{"formula": "In2PBi", "sg": "R3m", "case": "at the lattice parameters of In2PSb", "xc": "PBE", "density of states within about 0.2 eV of the Fermi level [states/eV per atom]": 0.157, "mean Fermi velocity [10⁵ m/s]": 3.686}
{"formula": "alpha-molybdenum diboride", "xc": "PBEsol", "density of states within about 0.2 eV of the Fermi level [states/eV per atom]": 0.487, "mean Fermi velocity [10⁵ m/s]": 6.532}
{"formula": "MgCuS2", "sg": "P-4m2", "xc": "LDA", "density of states within about 0.2 eV of the Fermi level [states/eV per atom]": 0.678, "mean Fermi velocity [10⁵ m/s]": 2.970, "shear modulus (Hill average) [GPa]": 8.57, "Young's modulus (Hill average) [GPa]": 24.76, "elastic constant C11 [GPa]": 92.42, "elastic constant C12 [GPa]": 54.01}
{"formula": "ordered Zr0.5Ti0.5N", "sg": "P-6m2", "case": "initial symmetry P3m1", "xc": "r2SCAN", "density of states within about 0.2 eV of the Fermi level [states/eV per atom]": 0.278, "energy relative to the P-6m2 structure [meV/atom]": 0.00}
{"formula": "RuNiIrAl2", "sg": "I4mm", "xc": "WC", "density of states within about 0.2 eV of the Fermi level [states/eV per atom]": 0.976}
{"formula": "TaNb4C5", "sg": "P-6m2", "case": "on the lattice of TaNb4N5", "xc": "r²SCAN+rVV10", "density of states within about 0.2 eV of the Fermi level [states/eV per atom]": 0.679}
{"formula": "VHfS4", "sg": "P-6m2", "case": "at the lattice parameters of MoVS4", "xc": "PBE+D3(BJ)", "density of states within about 0.2 eV of the Fermi level [states/eV per atom]": 0.563}
{"formula": "YSn3", "sg": "Fm-3m", "case": "at 3 GPa", "xc": "RPBE", "density of states within about 0.2 eV of the Fermi level [states/eV per atom]": 0.700}
{"formula": "Zn5Y", "sg": "P6/mmm", "case": "at the lattice parameters of YNi5", "xc": "LDA (VWN)", "density of states within about 0.2 eV of the Fermi level [states/eV per atom]": 0.292}
{"formula": "CaBi2Pb", "sg": "P4/mmm", "case": "+1% uniaxial strain along [100]", "xc": "PBEsol", "density of states within about 0.2 eV of the Fermi level [states/eV per atom]": 0.592, "mean Fermi velocity [10⁵ m/s]": 6.830, "energy relative to the unstrained cell [meV/atom]": 0.088, "uniaxial stress, positive in tension [GPa]": 0.161}
{"formula": "Co3Fe", "sg": "P4/mmm", "case": "biaxially strained by -1% in the (100) plane", "xc": "PBE", "density of states within about 0.2 eV of the Fermi level [states/eV per atom]": 1.058, "mean Fermi velocity [10⁵ m/s]": 3.117, "spin polarisation near the Fermi level [%]": -66.19, "largest spin moment on one atom [μB]": 2.569, "energy relative to the unstrained cell [meV/atom]": 3.028, "mean in-plane stress, positive in tension [GPa]": -3.901}
{"formula": "Mg2Cd", "sg": "Cmcm", "case": "+0.8% uniaxial strain along [010]", "xc": "PBE", "density of states within about 0.2 eV of the Fermi level [states/eV per atom]": 0.324, "energy relative to the unstrained cell [meV/atom]": 0.250, "uniaxial stress, positive in tension [GPa]": 0.551}
{"formula": "CoAl (cobalt monoaluminide)", "sg": "Pmm2", "case": "[001] axis strained uniaxially by -1.5%", "xc": "PBE", "density of states within about 0.2 eV of the Fermi level [states/eV per atom]": 0.820, "spin polarisation near the Fermi level [%]": -41.51, "largest spin moment on one atom [μB]": 1.206}
{"formula": "TiVO4", "sg": "I-4m2", "xc": "PBEsol", "density of states within about 0.2 eV of the Fermi level [states/eV per atom]": 0.516, "spin polarisation near the Fermi level [%]": 88.98, "largest spin moment on one atom [μB]": 0.723}
{"formula": "Fe4ScY", "sg": "F-43m", "case": "biaxially strained by -1.5% in the (001) plane", "xc": "PBEsol", "density of states within about 0.2 eV of the Fermi level [states/eV per atom]": 0.796, "spin polarisation near the Fermi level [%]": 10.05, "largest spin moment on one atom [μB]": 1.592, "energy relative to the unstrained cell [meV/atom]": 3.883, "mean in-plane stress, positive in tension [GPa]": -3.063}
{"formula": "LiScFe2O4", "sg": "P4/mmm", "case": "at 6 GPa", "xc": "PBE", "density of states within about 0.2 eV of the Fermi level [states/eV per atom]": 0.446, "spin polarisation near the Fermi level [%]": -58.70, "largest spin moment on one atom [μB]": 2.457}
{"formula": "NbBiSr2O6", "sg": "P4/mmm", "xc": "revTPSS", "density of states within about 0.2 eV of the Fermi level [states/eV per atom]": 0.130}
{"formula": "SrLi2", "sg": "Fd-3m", "xc": "r2SCAN", "density of states within about 0.2 eV of the Fermi level [states/eV per atom]": 0.872}
{"formula": "In2NAs", "sg": "R3m", "case": "[0001] axis strained uniaxially by -2%", "xc": "LDA", "density of states within about 0.2 eV of the Fermi level [states/eV per atom]": 0.132}
{"formula": "B20 NiSi", "sg": "P213", "case": "+1.6% biaxial strain in the (001) plane, other dimensions held", "xc": "LDA", "density of states within about 0.2 eV of the Fermi level [states/eV per atom]": 0.329, "energy relative to the unstrained cell [meV/atom]": 7.525, "mean in-plane stress, positive in tension [GPa]": 6.569}
{"formula": "NbAs (niobium monoarsenide)", "sg": "Fm-3m", "xc": "LDA", "density of states within about 0.2 eV of the Fermi level [states/eV per atom]": 0.852}
{"formula": "Fe2CsSiAs", "sg": "I4mm", "case": "biaxially strained by +0.5% in the (001) plane", "xc": "PBEsol", "density of states within about 0.2 eV of the Fermi level [states/eV per atom]": 0.889, "spin polarisation near the Fermi level [%]": -69.10, "largest spin moment on one atom [μB]": 1.330, "energy relative to the unstrained cell [meV/atom]": 0.160, "mean in-plane stress, positive in tension [GPa]": 0.287}
{"formula": "WCrN2", "sg": "P-6m2", "xc": "PBE", "remark": "not the ground state", "density of states within about 0.2 eV of the Fermi level [states/eV per atom]": 0.756, "mean Fermi velocity [10⁵ m/s]": 2.403, "spin polarisation near the Fermi level [%]": 56.73, "largest spin moment on one atom [μB]": 1.226}
{"formula": "Sn2VS3Se3", "sg": "P3m1", "case": "[1-100] axis strained by -3.6%, remaining dimensions unchanged", "xc": "PBE+D3(BJ)", "density of states within about 0.2 eV of the Fermi level [states/eV per atom]": 0.210, "spin polarisation near the Fermi level [%]": 66.23, "largest spin moment on one atom [μB]": 1.197, "energy relative to the unstrained cell [meV/atom]": 11.29, "uniaxial stress, positive in tension [GPa]": -4.680}